{"formula": "Pb3S2Br2", "sg": "R-3m, #166", "xc": "r2SCAN+rVV10", "formation energy [eV/atom]": -0.81}
{"formula": "Sr2CO4", "sg": "Pnma, #62", "xc": "r2SCAN meta-GGA", "formation energy [eV/atom]": -2.55}
{"formula": "Cs3PdSn3Bi", "sg": "P21/m, #11", "xc": "DFT (PBE)", "formation energy [eV/atom]": -0.37}
{"formula": "Sr3LaCo2O8", "sg": "Amm2, #38", "xc": "r2SCAN+U", "formation energy [eV/atom]": -2.51}
{"formula": "BaSeS", "sg": "P4/mbm", "xc": "r2SCAN meta-GGA", "formation energy [eV/atom]": -1.62}
{"formula": "CaMg4O5", "sg": "C2/m, #12", "xc": "HSE06 hybrid DFT", "formation energy [eV/atom]": -2.77}
{"formula": "DyCu2Ge2", "sg": "I4/mmm, #139", "xc": "DFT (PBE)", "formation energy [eV/atom]": -0.50}
{"formula": "Eu2Pd4PtAu", "sg": "P4/mmm, #123", "xc": "r2SCAN meta-GGA", "formation energy [eV/atom]": -0.63}
{"formula": "IrBe", "sg": "Pm-3m", "xc": "r2SCAN meta-GGA", "formation energy [eV/atom]": -0.58}
{"formula": "La2ZnGe3", "sg": "P6/mmm", "xc": "r2SCAN meta-GGA", "formation energy [eV/atom]": -0.77}
{"formula": "CaAuSb", "sg": "F-43m", "xc": "HSE06 hybrid DFT", "formation energy [eV/atom]": -0.87}
{"formula": "W3TeSe5", "sg": "C2/m, #12", "xc": "r2SCAN+rVV10", "formation energy [eV/atom]": -0.52}
{"formula": "BiOsSe", "sg": "P21/c, #14", "xc": "r2SCAN meta-GGA", "formation energy [eV/atom]": -0.04}
{"formula": "NaLiO", "sg": "Pnma", "xc": "r2SCAN meta-GGA", "formation energy [eV/atom]": -1.63}
{"formula": "Tl2NiMnO6", "sg": "R3", "xc": "r2SCAN+U", "formation energy [eV/atom]": -1.23}
{"formula": "Y2CuCoO6", "sg": "P21/c, #14", "xc": "r2SCAN+U", "formation energy [eV/atom]": -2.46}